r2SCAN meta-GGA predicts that CoZn2In (space group Cmcm) has an energy of formation of 0.09 eV per atom.
r²SCAN+U+rVV10 predicts that V3BiO6 (space group Pna2_1) has an energy of formation of -2.12 eV per atom.
r2SCAN meta-GGA predicts that CaNiN2 (space group Ibam) has an energy of formation of -0.47 eV per atom.
r2SCAN meta-GGA predicts that IrCuO3 (space group P2/m) has an energy of formation of -0.79 eV per atom.
r2SCAN meta-GGA gives Ga2Ge (space group P2/c) an energy of formation of 0.03 eV per atom.
r2SCAN meta-GGA gives Cu2RhTi2Ge2Si2 (space group P4/nmm) an energy of formation of -0.44 eV per atom.
r²SCAN+U predicts that V4O5F7 (space group P1) has an energy of formation of -2.77 eV per atom.
r2SCAN meta-GGA gives InNiGe (space group P4/nmm) an energy of formation of -0.16 eV per atom.
r²SCAN+rVV10 predicts that NbIn3S6 (space group R-3m) has an energy of formation of -0.79 eV per atom.
HSE06 hybrid DFT predicts that BaNi6Cr6GeO18 (space group R-3) has an energy of formation of -1.98 eV per atom.
r2SCAN meta-GGA predicts that AgFe2Ge (space group P-3) has an energy of formation of 0.01 eV per atom.
r2SCAN meta-GGA gives Ta2MgN4 (space group P-3m1) an energy of formation of -1.17 eV per atom.
r2SCAN meta-GGA gives PdLi25Te13 (space group Pmmm) an energy of formation of -1.13 eV per atom.
r2SCAN meta-GGA predicts that HfGa2O3 (space group Cmcm) has an energy of formation of -2.04 eV per atom.
r2SCAN meta-GGA gives Ta3Cu (space group Pm-3n) an energy of formation of 0.11 eV per atom.
r²SCAN+U predicts that SrCo2GeO6 (space group R-3) has an energy of formation of -1.93 eV per atom.